We ran PET-OMAD-S (machine-learned potential) on a (010)-oriented surface of CuGeNO (space group Pmc2₁, #26) (13.5 Å thick film) and found that its surface energy σ is 1.42 J/m².